Calculated properties

Zn$_4$Mn$_5$Te$_3$O$_{18}$ (C2/c, no. 15)
functional: r2SCAN+U shifted to the HSE06 gap
calculated onset above band gap: 0.71 eV
onset of direct absorption at 10 per μm: 3.95 eV
direct absorption at 589 nm: 0.27 per μm
efficiency of an ideal solar cell 0.5 μm thick by direct absorption: 10.6 %

Na2LiSc3Se6 (C2/m)
functional: r2SCAN shifted to the HSE06 gap
calculated onset above band gap: 0.74 eV
onset of direct absorption at 10 per μm: 3.02 eV
direct absorption at 589 nm: 0.00 per μm
efficiency of an ideal solar cell 0.5 μm thick by direct absorption: 4.1 %

Rb$_2$VPoSe$_2$ (C2/m, no. 12)
functional: r2SCAN+rVV10 shifted to the HSE06 gap
calculated onset above band gap: 0.38 eV
onset of direct absorption at 10 per μm: 2.42 eV
direct absorption at 589 nm: 2.0 per μm
efficiency of an ideal solar cell 0.5 μm thick by direct absorption: 16.1 %

Sr$_2$Fe$_2$As$_2$N (C2/m, no. 12)
functional: r2SCAN shifted to the HSE06 gap
calculated onset above band gap: 0.08 eV
onset of direct absorption at 10 per μm: 1.63 eV
direct absorption at 589 nm: 34 per μm
efficiency of an ideal solar cell 0.5 μm thick by direct absorption: 30.8 %

Sr$_4$MgV$_3$O$_{12}$ (I4/mmm, no. 139)
functional: r2SCAN+U shifted to the HSE06 gap
calculated onset above band gap: 0.54 eV
onset of direct absorption at 10 per μm: 2.48 eV
direct absorption at 589 nm: 0.18 per μm
efficiency of an ideal solar cell 0.5 μm thick by direct absorption: 11.6 %

TlRhVCl$_6$ (P312, no. 149)
functional: r2SCAN+U+rVV10 shifted to the HSE06 gap
calculated onset above band gap: 0.18 eV
onset of direct absorption at 10 per μm: 1.92 eV
direct absorption at 589 nm: 15 per μm
efficiency of an ideal solar cell 0.5 μm thick by direct absorption: 16.5 %

PdPt$_3$S$_8$ (R$\bar{3}$m, no. 166)
functional: r2SCAN+rVV10 shifted to the HSE06 gap
calculated onset above band gap: 0.29 eV
onset of direct absorption at 10 per μm: 1.82 eV
direct absorption at 589 nm: 14 per μm
efficiency of an ideal solar cell 0.5 μm thick by direct absorption: 22.6 %

RbRaVS4 (P21/m)
functional: r2SCAN+rVV10 shifted to the HSE06 gap
calculated onset above band gap: 0.15 eV
onset of direct absorption at 10 per μm: 2.93 eV
direct absorption at 589 nm: 0.00 per μm
efficiency of an ideal solar cell 0.5 μm thick by direct absorption: 8.1 %

Ba$_6$N$_3$Br$_2$Cl (C2/m, no. 12)
functional: r2SCAN+rVV10 shifted to the HSE06 gap
calculated onset above band gap: 0.48 eV
onset of direct absorption at 10 per μm: 2.97 eV
direct absorption at 589 nm: 0.19 per μm
efficiency of an ideal solar cell 0.5 μm thick by direct absorption: 13.3 %

Rb$_6$Au$_2$H$_3$Br (C2/m, no. 12)
functional: r2SCAN+rVV10 shifted to the HSE06 gap
calculated onset above band gap: 0.49 eV
onset of direct absorption at 10 per μm: 2.23 eV
direct absorption at 589 nm: 0.23 per μm
efficiency of an ideal solar cell 0.5 μm thick by direct absorption: 15.9 %

Bi$_3$CmS$_6$ (P2$_1$/m, no. 11)
functional: r2SCAN+rVV10 shifted to the HSE06 gap
calculated onset above band gap: 0.30 eV
onset of direct absorption at 10 per μm: 2.68 eV
direct absorption at 589 nm: 0.38 per μm
efficiency of an ideal solar cell 0.5 μm thick by direct absorption: 16.4 %

LiBaBiS3 (P21/m)
functional: r2SCAN shifted to the HSE06 gap+SOC
calculated onset above band gap: 0.06 eV
onset of direct absorption at 10 per μm: 2.44 eV
direct absorption at 589 nm: 2.5 per μm
efficiency of an ideal solar cell 0.5 μm thick by direct absorption: 22.5 %

Na$_6$MnF$_{12}$ (P$\bar{1}$, no. 2)
functional: r2SCAN+U shifted to the HSE06 gap
calculated onset above band gap: 0.01 eV
onset of direct absorption at 10 per μm: 2.40 eV
direct absorption at 589 nm: 0.00 per μm
efficiency of an ideal solar cell 0.5 μm thick by direct absorption: 15.3 %

CsYCuBr$_6$ (P1, no. 1)
functional: r2SCAN+rVV10 shifted to the HSE06 gap
calculated onset above band gap: 0.16 eV
onset of direct absorption at 10 per μm: 2.47 eV
direct absorption at 589 nm: 2.1 per μm
efficiency of an ideal solar cell 0.5 μm thick by direct absorption: 18.9 %

LiPm$_2$FeO$_6$ (R$\bar{3}$, no. 148)
functional: r2SCAN+U shifted to the HSE06 gap
remark: 4f levels left out
calculated onset above band gap: 0.17 eV
onset of direct absorption at 10 per μm: 3.00 eV
direct absorption at 589 nm: 0.00 per μm
efficiency of an ideal solar cell 0.5 μm thick by direct absorption: 6.7 %

Li$_3$Sc$_3$TiS$_8$ (R$\bar{3}$m, no. 166)
functional: r2SCAN shifted to the HSE06 gap
calculated onset above band gap: 0.07 eV
onset of direct absorption at 10 per μm: 2.61 eV
direct absorption at 589 nm: 4.0 per μm
efficiency of an ideal solar cell 0.5 μm thick by direct absorption: 23.3 %